DFT results

La-substituted m-phase ZrO2 (P21/c) with a La cation fraction of 12.5% and a compensating O-vacancy fraction of 3.12%, in-plane lattice fixed to the polar phase's (001) plane at -2% biaxial strain, most stable orientation of this phase, one Zr28La4O62 special quasirandom structure by DFT-r2SCAN (remark: not checked against measurements) -> shortest edge of the pseudocubic cell 5.047 Å, middle edge of the pseudocubic cell 5.190 Å, longest edge of the pseudocubic cell 5.488 Å
substitutional nitrogen impurity (N_O) in amorphous InGaZnO4 prepared by melt quenching at 270 K/ps by DFT-r2SCAN (remark: a learned potential made the glass; not checked against measurements, and a related check on crystals missed; a single hole may be bound too weakly) -> standard deviation over sites of the effective correlation energy U 0.49 eV
aqueous [Cu(H2PO2)(H2O)5]⁺, octahedral, doublet, ligand bound by 1 O; ligand, in any protonation state: hypophosphite by B3LYP-D4/C-PCM with no outer waters -> bond length from Cu to the ligand's O 1.957 Å, shortest bond length from Cu to water 2.032 Å, longest bond length from Cu to water 2.366 Å
F interstitial in amorphous In-Ga-O (In:Ga = 1:2), site of a twofold-coordinated fluoride anion at charge -1, F–Ga and F–In distances of 1.92 and 2.14 Å respectively, Fermi energy at the conduction band edge, with respect to ½F2 by DFT-HSE06 (remark: a learned potential made the glass; not checked against measurements; one site in one model) -> formation energy (charge -1) -3.41 eV
polar o-phase (Pca21) HfO2 (100) film with 6 layers of metal ions and vacuum on both sides, polar axis c, 1×2 cell, bare, doped with 2 La for Hf and 1 O vacancy per 51 Å² cell, dopants in the middle layers by r²SCAN+rVV10 (remark: not checked against measurements; the doped film is only metastable) -> mean effective coordination number of La 6.0, mean bond length of La 2.380 Å, mean Bader charge of La 2.11 e, shortest distance from La to La 3.46 Å, shortest distance from La to O vacancy 2.03 Å, mean change in the bond vectors far from the dopants 0.15 Å
bixbyite Y2O3(111) with 3.1 bridging OH nm⁻², after Cl substitution of 0.5 OH nm⁻², 1.94 nm² surface cell by HSE06//r²SCAN+rVV10 -> shift of the vacuum level from the unmodified surface (against the potential deep in the slab) 0.35 eV
CHNC(CH3)NC* + O* → CNC(CH3)NC* + OH* on Ru(0001) by RPBE//rev-vdW-DF2 -> activation barrier from the separately adsorbed reactants 1.84 eV
isolated slab with 7 metal-atom layers built from bulk non-polar Pbcn HfO2 in the (011) orientation, indices defined for lattice constants 4.9, 5.7, 5.2 Å, nothing adsorbed by HSE06 on r²SCAN+rVV10 geometries (remark: this method missed its lab check; the k-mesh can miss a band edge) -> ionisation energy (from the bulk band edge, mean of both faces) 8.72 eV
a-Si3N4 with 4.3 NH2/nm² and 4.3 NH/nm², etch step (*N)2(*NH)Si(NH2) + H2O(g) → (*N)(*NH)Si(NH2)(OH) + *NH (H2O breaking the Si-N back bond (to *N)), scission of the 1.85 Å bond at the Si with starting Si-N bonds of 1.71, 1.71, 1.81 and 1.85 Å, in-plane cell area 1.16 nm² by RPBE//r²SCAN+rVV10 (remark: not checked against measurements; its edge-sharing tetrahedra may be unusually reactive; one patch of a glass that a learned potential made; one site of one small amorphous model; the surface is metastable, as it has a lower form) -> reaction energy (from the separated reactants to the product) -1.42 eV
the Σ5 (310)[001] symmetric tilt grain boundary in bcc Mo by RPBE (remark: the same calculation in r2SCAN missed its lab check) -> grain boundary energy 1.643 J/m²
gaseous LaCl2(SMe), name: dichloro(methanethiolato)lanthanum by ωB97M-V//ωB97X-D3(BJ) -> change in the cation's energy on relaxing from the neutral's geometry (the cation is rearranged) -0.86 eV, change in the anion's energy on relaxing from the neutral's geometry -0.10 eV
the gas-phase dissociative electron attachment e⁻ + Mn(MeCp) → Mn + MeCp⁻ by B2GP-PLYP-D3(BJ)//ωB97X-D3(BJ) (remark: not checked against measurements) -> thermochemical threshold energy at 0 K 0.59 eV